Simulation summary

Crystal; Space group; Method; Remark; Energy relative to the composition-weighted average of Cu2SiS3 and Cu2SnS3 in their Cmc21 forms [meV atom⁻¹]
monoclinic Cu4 S6 Si1 Sn1; Cm, no. 8; WC; doubtful: it includes the strain energy of another functional's geometry; 7.364